Simulation summary

- Ba2SrSi6 (11-20) (P-3m1, no. 164), slab thickness = 4.0 Å: GGA-PBEsol (remark: doubtful) density of states within about 0.2 eV of the Fermi energy 0.436 states/eV per atom
- ThS (Fm-3m), (110) surface, 8.0 Å film: GGA-PBEsol WF 3.08 eV; vs experiment: ThS (Fm-3m): work function 3.4 eV (Richardson value, A = 100 A/cm2K2, thermionic emission)
- α-As2Te3 (C2/m, no. 12): PBE+D3(BJ) (remark: doubtful) effective mass of electrons 0.13 mₑ; vs experiment: electron mass 0.36 m_e (300 K)
- NbMoSe2Te2 (P-6m2, no. 187), Ta_Nb, substituted fraction x = 1/4: rVV10 (remark: doubtful) density of states within about 0.4 eV of the Fermi energy 0.464 states/eV per atom